DFT results

compound, case, method, remark, result
"CNMe adsorbed on hydroxylated α-Al2O3(0001), with 15.3 bridging OH per nm²", "coverage 0.73 per nm², intact", HSE06-D3//r²SCAN+rVV10, not checked against measurements, "electronic adsorption energy ΔE_ads, exothermic negative -0.45 eV"
"Mo(CO)₆ on fluorinated m-HfO₂(1̄11), surface F density 18.3 × 10¹⁴ cm⁻²", "adsorbed without dissociation, 0.76/nm²", r²SCAN+rVV10, "not checked against measurements; the surface is metastable, as it has a lower form; a bond of the surface opens", "electronic adsorption energy ΔE_ads, exothermic negative -0.70 eV"
"MoF₆* on H-precovered Mo(321), 10.8 H nm⁻²", periodic surface cell of 1.11 square nanometres, rev-vdW-DF2, this method missed its lab check on clean surfaces; an adsorbed state may be short-lived; a ligand has nearly left the adsorbed molecule, adsorbate binding energy (negative = attractive) -2.52 eV
CO adsorbed on the α-cristobalite SiO₂ (101) surface (4.9 single silanols nm⁻²), "adsorbed without dissociation, 0.61/nm²", ωB97M-V//r²SCAN+rVV10, the same calculation in r2SCAN+rVV10 missed its lab check, "electronic adsorption energy ΔE_ads, exothermic negative -0.21 eV"
"NH2 adsorbed on Si0.5Ge0.5(100), with OH on each dimer's Si and H on its Ge, on alternate sides of the row", "coverage 0.82 per nm², intact", rev-vdW-DF2//r²SCAN+rVV10, "not checked against measurements; one random arrangement of the alloy; at best metastable, as a reacted form is lower in r2SCAN+rVV10; a bond of the surface opens", "electronic adsorption energy ΔE_ads, exothermic negative -2.20 eV"
CH₃ adsorbed on the Ir(111) surface precovered with 5.8 × 10^14 CH₃C/cm², periodic surface cell of 1.03 square nanometres, r²SCAN+rVV10//rev-vdW-DF2, the same calculation in rev-vdW-DF2 missed its lab check on clean surfaces, "adsorbate binding energy (negative = attractive) -2.04 eV; E_ads − E_ads(clean surface), positive if weaker 0.12 eV"
"HfCl₄/Cu(110), clean surface", "adsorbed without dissociation, 0.93/nm²", rev-vdW-DF2, the same calculation in r2SCAN+rVV10 missed its lab check, "electronic adsorption energy ΔE_ads, exothermic negative -1.90 eV"
RuO4 adsorbed on bare Rh(111), "coverage 1.01 per nm², intact", rev-vdW-DF2, "the same calculation in r2SCAN+rVV10 missed its lab check; partly dissociated, with a bond stretched by over 18%; at best metastable, as a reacted form is lower in r2SCAN+rVV10", "electronic adsorption energy ΔE_ads, exothermic negative -2.86 eV"
"H₂O/Si(111):OH, with each top-layer Si bonded to a single OH", "adsorbed without dissociation, 0.87/nm²", ωB97M-V//r²SCAN+rVV10, not checked against measurements; an idealized termination, "electronic adsorption energy ΔE_ads, exothermic negative -0.75 eV"
"NMe3 adsorbed on TiN(111), with a full layer of NH in the places of the next N", "adsorbed without dissociation, 1.08/nm²", vdW-DF2, not checked against measurements; an idealized termination, "electronic adsorption energy ΔE_ads, exothermic negative -0.43 eV"
"SiH₂I₂ on amorphous Si₃N₄ bearing NH₂ and NH at 4.3 and 4.3 per nm², respectively", "adsorbed without dissociation, 0.86/nm²", RPBE-D3//r²SCAN+rVV10, "not checked against measurements; partly dissociated, with a bond stretched by over 18%; one small patch, and a learned potential made the glass; the surface is metastable, as it has a lower form", "electronic adsorption energy ΔE_ads, exothermic negative -0.96 eV"
"MeSH adsorbed on hydroxylated anatase TiO2(001), with 4.7 terminal OH per nm²", "adsorbed without dissociation, 0.78/nm²", HSE06-D3//r²SCAN+rVV10, not checked against measurements; the real surface's reconstruction is left out, "electronic adsorption energy ΔE_ads, exothermic negative -0.68 eV"